CsAgAsCl6 (C2) by r²SCAN => E_f -1.0 eV atom⁻¹
Zr4PdAg (I422) by RPA@r²SCAN => E_f -0.2 eV atom⁻¹
YCuSSe (Cmm2) by MACE-MPA-0 (machine-learned potential) => E_f -1.3 eV atom⁻¹
LiAlTe2 (P-3m1) by PBEsol => E_f -0.6 eV atom⁻¹
ScYN2 (Pmm2) by LDA (remark: doubtful: it includes the strain energy of another functional's geometry) => E_f -2.1 eV atom⁻¹
BTeF (P3m1) by HSE06+D3(BJ) (remark: doubtful: it includes the strain energy of another functional's geometry) => E_f -1.0 eV atom⁻¹
TaWC (Cm) by HSE06 => E_f -0.4 eV atom⁻¹
BeHgGe2As4 (I-42m) by PET-OMat-S (machine-learned potential) => E_f 0.0 eV atom⁻¹
GaIn6P2As5 (R3m) by r²SCAN => E_f -0.4 eV atom⁻¹
MgAl2O4 spinel (Fd-3m) by r²SCAN => E_f -3.3 eV atom⁻¹; vs experimental value: formation enthalpy = -2303.6 kJ/mol (spinel, 298 K)
C15 NaPt2 by r²SCAN+SOC => E_f -0.4 eV atom⁻¹
ordered Ir2Ge0.5Si0.5 (P4/mmm) by rev-vdW-DF2 => E_f -0.2 eV atom⁻¹
InCuOS (R-3m) by HSE06 (remark: doubtful: it includes the strain energy of another functional's geometry) => E_f -0.8 eV atom⁻¹
Rb2LiBi (Cmcm) by r²SCAN+SOC => E_f -0.5 eV atom⁻¹
Y3Zn2CdIn6 (C2/m) by r²SCAN+D3(BJ)-ATM => E_f -0.5 eV atom⁻¹
Sc6Cu4AlIn (I4/mmm) by PET-OMat-S (machine-learned potential) => E_f -0.3 eV atom⁻¹
CaHf2Ir2 (I4/mmm) by MACE-MPA-0 (machine-learned potential) => E_f -0.8 eV atom⁻¹
RhCoPd2As2 (P-4m2) by TM (remark: doubtful: it includes the strain energy of another functional's geometry) => E_f -0.4 eV atom⁻¹
Ta2RhAl3 (P6_3/mmc) by PBEsol => E_f -0.6 eV atom⁻¹
ScCu2In3 (P6/mmm) by r²SCAN+SOC => E_f 0.0 eV atom⁻¹
BaY2S3 (P-3m1) by PBEsol => E_f -2.1 eV atom⁻¹
ordered HgBeS0.5Se1.5 (P3m1) by r²SCAN => E_f -0.5 eV atom⁻¹
AuGaTe2 (I-42d) by AM05 => E_f -0.1 eV atom⁻¹
Ba3Hf2PbO9 (P-3m1) by HSE06 => E_f -3.0 eV atom⁻¹
Ba2SrLa4O9 (R3) by BEEF-vdW => E_f -3.2 eV atom⁻¹
B2Al4P5As (P3m1) by PBEsol => E_f -0.2 eV atom⁻¹
Ti2NiH2 (I4/mmm) by rev-vdW-DF2 => E_f -0.4 eV atom⁻¹
LaHf2Zn (P4/mmm) by SevenNet-l3i5 (machine-learned potential) => E_f 0.1 eV atom⁻¹
Ti2MoNi (P4/mmm) by rev-vdW-DF2 => E_f -0.3 eV atom⁻¹
Hf2SnPtS8 (C2/m) by r²SCAN => E_f -1.1 eV atom⁻¹
CuAuCdSiTe4 (I-4) by r²SCAN+rVV10 => E_f -0.2 eV atom⁻¹
LuSc3O6 (R3) by r²SCAN+D3(BJ)-ATM => E_f -3.9 eV atom⁻¹